r2SCAN on HSE06 geometries run on wurtzite GaN, N on the Ga site, charge -1, spin 1/2, about Cs symmetry, nucleus: Ga with 4 N at 1.86 to 1.97 Å, 3.45 Å from the atom with the most spin finished: ⁶⁹Ga nuclear quadrupole coupling eQV_zz/h = -25.9 MHz, site spin magnetisation (Voronoi-cell integration) = 0.001 electrons